We ran DFT (r2SCAN) on the (130) surface of Ti2TaSn (Cmcm) and found that its E_surf is 1.97 J/m². When a (110) slab of ZnMg3S4 (P-43m, #215) is calculated with DFT (r2SCAN), the E_surf is 0.64 J/m². When a (102) slab of TbSbO4 (P-1, #2) is calculated with DFT (r2SCAN), the E_surf is 1.32 J/m². When a (01-18) slab of ZnHgSeS (R3m, #160) is calculated with DFT (r2SCAN), the E_surf is 0.34 J/m². When a (201) slab of Ga2InY2 (P4/mbm, #127) is calculated with DFT (r2SCAN), the E_surf is 1.12 J/m². When the (112) surface of Pt2Si (I4/mmm) is calculated with DFT (r2SCAN), the E_surf is 1.52 J/m². When a (001) slab of BiSrBS4 (C2/m, #12) is calculated with r2SCAN+rVV10, the E_surf is 0.26 J/m². When the (01-12) surface of Ag6VF12 (R-3) is calculated with DFT (r2SCAN), the E_surf is 0.30 J/m². When the (110) surface of pseudowollastonite-type SrGeO3 (C2/c) is calculated with DFT (r2SCAN), the E_surf is 0.77 J/m². We ran DFT (r2SCAN) on a (20-1) slab of Ga6Mn5 (C2/m, #12) and found that its E_surf is 1.20 J/m². We ran DFT (r2SCAN) on the (110) surface of Na3Ga3Te2O12 (Ia-3d) (remark: may be polar) and found that its E_surf is 1.57 J/m². We ran DFT (r2SCAN) on the (0001) surface of LiCaNi2Ge2 (P-3m1) (no spin) and found that its E_surf is 1.22 J/m².